Simulation summary

With r²SCAN with a full core hole, we obtain for an O atom (neighbours Zn at 1.95 Å (which has 4 O), Zn at 1.95 Å (4 O), Zn at 2.02 Å (4 O), Zn at 2.04 Å (4 O); 3.45 Å from the defect) at an O vacancy (charge 0; the missing O was bonded to 1 In, 1 Ga and 1 Zn; nearest metals Zn at 1.4 Å, Ga at 1.7 Å, In at 1.9 Å, Zn at 2.8 Å and Zn at 3.4 Å) in amorphous InGaZnO4 of low density (5.53 g/cm³) (1 eV broadening, energy scale calibrated to ZnO's measured peak) (remark: not checked against measurements; a learned potential made the glass) an oxygen K-edge photoabsorption cross section at peak 1 of 4 of 1.12 Mb, an O K-edge XAS intensity at the top of peak 2 of 4 (as a cross section) of 1.05 Mb, an O K-edge absorption cross section at the 3rd of 4 peaks of 0.63 Mb and a cross section at the 4th of 4 maxima in the O K-edge XANES of 0.45 Mb. Calculations on a substitutional boron atom adjacent to a substitutional bismuth atom (B_{Si}–Bi_{Si}) in Si (silicon) (charge 0, C3v symmetry, atom: the defect's B, with 3 Si and 1 Bi as neighbours) with DFT (r2SCAN) yield a highest single-atom vibrational wavenumber with all other atoms frozen of 595 cm-1, a ν̃_E (intermediate-stiffness axis, all other atoms fixed) of 594 cm-1 and a ν̃_E (softest axis, all other atoms fixed) of 469 cm-1. Calculations on bis(ethylcyclopentadienyl)ruthenium adsorbed on a full inhibitor layer of 1,3-dimethylimidazol-2-ylidene (bound by IMe → C5H7N2* + ½ H2; 3.8 per nm²), less one molecule per cell, on clean (0001) surface of ruthenium (in-plane cell area 1.57 nm²) with rev-vdW-DF2//r²SCAN+rVV10 (remark: not checked against measurements) yield a molecular adsorption energy (negative if bound) of -0.85 eV. Calculations on SiH3 adsorbed on α-quartz SiO2(0001) with 9.7 geminal silanols per nm² (coverage 0.70 per nm², intact) with r²SCAN+rVV10 yield a surface deformation energy of 0.00 eV, an adsorbate contribution to the deformation energy of 0.00 eV, an interaction energy of the strained adsorbate and surface in the distortion/interaction analysis of -0.20 eV, an E_ads,nl (nonlocal dispersion part of the adsorption energy) of -0.12 eV, a ΔZPE_ads of 0.03 eV and a maximum adsorbate vibrational wavenumber (harmonic approximation) of 2243 cm-1. With hybrid DFT (HSE06), we obtain for Ti on Hf's site in monoclinic HfO2 [P21/c] (charge -2, spin 1, about C1 symmetry, nucleus: O with 2 Hf at 1.97 to 2.04 Å and 1 Ti at 2.14 Å, 2.14 Å from the atom with the most spin) a ¹⁷O HFC principal value Aii (lowest in magnitude) of 2.21 MHz, an intermediate-magnitude principal value of the ¹⁷O hyperfine tensor of 3.38 MHz, a principal component of A(¹⁷O) with the largest absolute value of 4.17 MHz and a core spin-polarisation contribution to A_iso(¹⁷O) of 0.14 MHz. Calculations on aqueous acid attack by H3O⁺ on cluster-modeled low-k organosilicate (Si(OSiH3)2(OH)-CH3) with hydrolytic Si-C bond rupture (dissociative route in 1 M etchant with 3 extra explicit solvent waters) with r²SCAN-D4/SMD//B3LYP-D4 (remark: this method missed its lab check; in ωB97M-V/SMD it lies below a neighboring minimum, so is no barrier from that side; probably too high, as the hydronium must stay beside the bond) yield a Gibbs energy of the second transition state relative to the separated reactants (Si-C forms and H transfer, 25 °C) of 170.9 kJ/mol. Calculations on a surface Mo atom (bonded to 10 Mo, and to 2 C of the adsorbate; 0.2 Å above the adsorbate-free surface's top heavy atom; one of 2 alike) beside intact adsorbed MgCp2 on pristine molybdenum (110) substrate (surface concentration Γ = 0.89 nm⁻²) with r²SCAN on r²SCAN+rVV10 geometries (remark: partly dissociated, with a bond stretched by over 18%) yield a ground-state q_Bader(Mo) of 0.27 e and a net Bader charge of the core-ionized molybdenum atom, core-hole charge included of -0.18 e. Calculations on a surface Ru atom (bonded to H, 6 Al and 4 Ru; 0.1 Å above the adsorbate-free surface's top heavy atom) beside intact adsorbed SiMe4 on bare RuAl (110) substrate (surface concentration Γ = 1.00 nm⁻²) with RPBE ΔSCF on r²SCAN+rVV10 geometries (remark: its lab check passed, but had no case like this; its calibration, in a metal, may not carry over) yield a Ru 3d5/2 binding energy (referenced to the Fermi level, calibrated to one measured line) of 278.63 eV. Calculations on hafnium substituting for tin (Hf_{Sn}) in inverse spinel zinc orthostannate [P4122] with DD-RSH-CAM (remark: this charge state isn't settled) yield a dNN(Hf–O) at q = +2 of 2.00 Å, a displacement of Hf from the lattice site in charge state +2 of 0.26 Å, a dNN(Hf–O) at q = 0 of 2.02 Å and a displacement of Hf from the lattice site in charge state 0 of 0.06 Å. With DFT (r2SCAN), we obtain for an O atom (bonded to 4 In; 3.29 Å from the defect) at an O vacancy holding one H (charge +1; as H on metal; the missing O was bonded to 3 In; nearest metals In at 2.1 Å, In at 2.3 Å, In at 3.1 Å, In at 3.7 Å and In at 3.9 Å) in a-In2O3 (remark: not checked against measurements; a learned potential made the glass; includes a lasting rearrangement of the glass; without the cell's charged background, about 0.2 eV higher per unit of positive charge; with the core hole its sign may differ) an initial-state O 1s core-level binding energy shift relative to the O average in the defect-free film of 0.66 eV and a change in the atom's initial-state O 1s binding energy on introducing the defect of -0.05 eV. Calculations on the gas-phase reaction Ir(MeCp)(cod) → Ir(cod) + MeCp (cod: 1,5-cyclooctadiene) with ωB97M-V//PBE0-D3(BJ) (remark: not checked against measurements) yield an enthalpy of bond dissociation at 298 K of 476.9 kJ mol⁻¹, a ΔGr at 298 K and 1 bar of 412 kJ mol⁻¹, a ΔGr at 500 K and 1 bar of 367 kJ mol⁻¹ and a ΔGr at 700 K and 1 bar of 322 kJ mol⁻¹. With r²SCAN+rVV10, we obtain for AlMe2Cl adsorbed on bare tetragonal SrTiO3(001), TiO2-ended (not dissociated, surface concentration 0.83E14 cm-2) (remark: partly dissociated, with a bond stretched by over 18%; the real surface's reconstruction is left out; at best metastable, as a reacted form is lower in r2SCAN+rVV10) a surface deformation energy of 2.36 eV, an adsorbate contribution to the deformation energy of 3.40 eV, an interaction energy of the strained adsorbate and surface in the distortion/interaction analysis of -8.61 eV and an E_ads,nl (nonlocal dispersion part of the adsorption energy) of -0.50 eV.